Simulation summary

monoclinic LaTaO4, temperature: 600; GGA-PBEsol; phonon contribution to the thermal conductivity along c at 600 K (Peierls–Boltzmann equation, GGA-PBEsol) 2.48 W/m-K
KBaSr2Sc2W2O12 [#115]; r2SCAN+rVV10; formation energy -3.14 eV per atom
Zr2B2C [P63/mmc]; r2SCAN meta-GGA; formation energy -1.00 eV per atom
HgCdTe2 [#198], temperature: 300; Boltzmann equation in PET-MAD, on a structure that the potential relaxed and DFT didn't; average phonon thermal conductivity at 300 K from Boltzmann transport with an ML potential 0.89 W/m-K; BTE-calculated κ_latt in the direction of easiest heat flow at 300 K (ML interatomic potential) 0.89 W/m-K; lattice thermal conductivity along the least conductive direction at 300 K (BTE, machine-learned potential) 0.89 W/m-K; κph anisotropy ratio (max/min, 300 K, MLFF + BTE) 1.00; average isotopically pure lattice thermal conductivity at 300 K (BTE, machine-learning potential) 0.90 W/m-K; average phonon linewidth as a percentage of frequency at 300 K from a BTE calculation with a machine learning potential (MLP) 3.93 %
Nd2Bi [#139]; r2SCAN+rVV10; atomic volume 31.7 A^3/atom
perovskite SrVO3; r2SCAN, for the best-conducting or the mean polarisation; first plasmon energy Ep (best-conducting or mean polarisation) 1.36 eV
Cs2MgP2O6 [R-3m]; r2SCAN+rVV10; atomic volume 14.5 A^3/atom
CsMo3S3 [#176]; r2SCAN meta-GGA; width of the transparency window above the lowest plasmon 1.30 eV; photon-energy span of the hyperbolic band 0.48 eV; C* (CIE L*C*h) 10; perceptual lightness L* 65; colour coordinate a* 0.00; b* -10
La2Rh3CuGe4 [P-4m2]; r2SCAN meta-GGA; atomic volume 18.6 A^3/atom
CuNb2HS4 [#51]; HSE06+D3; atomic volume 14.8 A^3/atom
Si2BAsO8 [#81]; r2SCAN meta-GGA (remark: without LO-TO splitting); highest-frequency Γ mode without LO–TO splitting 1123 cm⁻¹
Cs2PtSn12 [Fm-3]; HSE06 hybrid DFT; computed Eg (direct) 1.19 eV
CdTeSe [#198]; r2SCAN meta-GGA; shear elastic modulus 18 GPa; E 49 GPa
Cs4CdZnSn2 [#84], (101) face; r2SCAN+rVV10 (remark: may be polar); surface energy σ 0.36 J/m²
HgZn7Se4S4 [#111]; r2SCAN meta-GGA; formation energy -0.82 eV per atom
Cu3In9Se14 [#1]; r2SCAN meta-GGA; compression modulus 28 GPa